Crystal, Symmetry, System, Functional, Result
Sc₅Pt₄Zn (101), P4/mmm, 13.0 Å slab, DFT (r2SCAN), mean nearest-neighbor separation 2.743 Å; z_max − z_min of the slab's atomic positions 12.08 Å; shortest nearest-neighbor distance 2.640 Å
TaMoFe4, -, "(10-10) film, about 8 Å thick, with Co for the outermost Fe", DFT-PBEsol, mean nearest-neighbor separation 2.404 Å; vertical distance between the top and bottom atoms 6.822 Å; separation between a replacement atom and the closest atom in the rest of the thin film 2.344 Å
MgLa₂Y (100), C2/m, 13.1 Å slab, DFT (r2SCAN), mean nearest-neighbor separation 3.363 Å; z_max − z_min of the slab's atomic positions 10.97 Å; shortest nearest-neighbor distance 3.236 Å
MnNi3Ga2, P-3m1, "(10-10) surface, 3.5 Å film", DFT-PBEsol, mean nearest-neighbor separation 2.375 Å; z_max − z_min of the slab's atomic positions 2.390 Å; shortest nearest-neighbor distance 2.320 Å
BaNi₃ (11-20), R-3m, 6.1 Å slab, DFT (r2SCAN), mean nearest-neighbor separation 2.464 Å; z_max − z_min of the slab's atomic positions 4.818 Å; shortest nearest-neighbor distance 2.307 Å
Rb2TeBr6, I4/m, "(101) surface, 18.6 Å film", hybrid DFT (HSE06), mean nearest-neighbor separation 2.896 Å; z_max − z_min of the slab's atomic positions 15.98 Å; shortest nearest-neighbor distance 2.678 Å
Nb2WTiO8, Cmmm, "(010) surface, 10.3 Å film", DFT (r2SCAN), mean nearest-neighbor separation 1.933 Å; z_max − z_min of the slab's atomic positions 9.459 Å; shortest nearest-neighbor distance 1.803 Å
SrLa₅In₄ (110), P4/mmm, 5.5 Å slab, DFT (r2SCAN), mean nearest-neighbor separation 3.400 Å; z_max − z_min of the slab's atomic positions 3.362 Å; shortest nearest-neighbor distance 3.303 Å
AlSn₄ (001), Ccce, 9.9 Å slab, DFT-PBEsol, mean nearest-neighbor separation 2.844 Å; z_max − z_min of the slab's atomic positions 8.481 Å; shortest nearest-neighbor distance 2.758 Å
NiAs-type AlP, P63/mmc, "(10-10) surface, 9.3 Å film", DFT (r2SCAN), mean nearest-neighbor separation 2.479 Å; z_max − z_min of the slab's atomic positions 8.402 Å; shortest nearest-neighbor distance 2.456 Å
LaSnO, P4/nmm, "(100) surface, 8.1 Å film", DFT (r2SCAN), mean nearest-neighbor separation 2.507 Å; z_max − z_min of the slab's atomic positions 6.168 Å; shortest nearest-neighbor distance 2.257 Å
Na₂IrO₄ (001), C2/m, 5.2 Å slab, DFT (r2SCAN), mean nearest-neighbor separation 2.014 Å; z_max − z_min of the slab's atomic positions 3.277 Å; shortest nearest-neighbor distance 1.825 Å